DFT results

reaction Ru(C2H5)Cp(CO)2* → Ru(cyclo[CCHCHCHCH])(C2H5)(CO)2* + H* on Ru(0001) precovered with 7.5 H per nm², surface cell area 1.59 nm²; r²SCAN+rVV10//rev-vdW-DF2 (remark: the same calculation in rev-vdW-DF2 missed its lab check on clean surfaces' barriers); activation barrier from the adsorbed reactant: 0.16 eV; energy of the transition state relative to the gas-phase reactant: -2.92 eV; energy of the transition state less that on the clean surface, both relative to the gas: 0.25 eV
O2(ads) → 2 O(ads) on Rh(111) with 6.0 preadsorbed O atoms per nm², surface cell area 1.01 nm²; RPBE//rev-vdW-DF2; activation barrier from the adsorbed reactant: 0.43 eV; reverse activation barrier from the separately adsorbed products: 2.21 eV; energy of the transition state less that on the clean surface, both relative to the gas: 0.79 eV
Al(CH3CH(CH2)CH3)2Cl* → Al(CH3CH(CH2)CH3)Cl* + CH3CH(CH2)CH3* on the Al/Ni-terminated NiAl(110) surface; optB88-vdW//rev-vdW-DF2 (remark: the same calculation in rev-vdW-DF2 missed its lab check); activation barrier from the adsorbed reactant: 0.30 eV; energy of the transition state relative to the gas-phase reactant: -1.36 eV
OH* → H* + O* on O-precovered Mo(110) (10.7 O atoms/nm²), surface cell area 1.12 nm²; RPBE//rev-vdW-DF2 (remark: the layer has a lower arrangement that the search missed); activation barrier from the adsorbed reactant: 1.15 eV; energy of the transition state less that on the clean surface, both relative to the gas: 0.73 eV